Simulation summary

Within LDA on r2SCAN+rVV10 geometries, an isolated slab with 8 metal-atom layers built from bulk ferroelectric Pca21 HfO₂ in the (011) orientation (c as polar axis, F⁻ bound to the positive polar surface and F on O sites of the negative one, areal density 2 per 37 Å² each) (remark: not checked against measurements; includes the effect of the field from its faces' net charge; it may have no barrier to the lower form; rough, as the bare film leaves this phase; only metastable) is found to have a formation energy per surface charge pair from the bare film and HF, with H₂O as byproduct (negative values are favorable) of -1.858 eV.
Within RPBE on r2SCAN geometries, the superlattice extrinsic stacking fault (SESF) on (111) in scandium trialuminide (space group Pm3̄m) (1/3[1̄1̄2] shear on each of two adjacent planes) (remark: the same calculation in r2SCAN missed its lab check) is found to have a fault energy per unit area of 128 mJ/m².
Ru(PhEt)(chd) adsorbed on Ru(10-15) (PhEt: ethylbenzene, chd: 1,3-cyclohexadiene) was studied in rev-vdW-DF2 (remark: a bond is so stretched that an adsorbate may be little more than its pieces; some starts fell apart, so it may be short-lived), where its adsorption-induced change in zero-point energy equals -0.17 eV, its net Bader charge of the adsorbate equals -0.68 e, its ΔΦ_ads at an area of 1.69 nm² per adsorbate equals -0.96 eV and its top harmonic vibrational frequency of the adsorbed species equals 3092 cm⁻¹.
the Pt adatom on Al/Pt-terminated fluorite PtAl2(110) (ideal cut) was studied in r²SCAN (remark: not checked against measurements; this ideal face wouldn't be stable in equilibrium), where its effective attempt frequency ν* (Vineyard) for migration across [1̄10] equals 13 THz and its magnitude of the imaginary mode frequency at the saddle point for the hop across [1̄10] equals 1.5 THz.